Computed values

GaN (P63/mmc)
functional: PET-MAD-S 1.6+D3(BJ) (machine-learned potential)
energy relative to the wurtzite structure: 596.2 meV/atom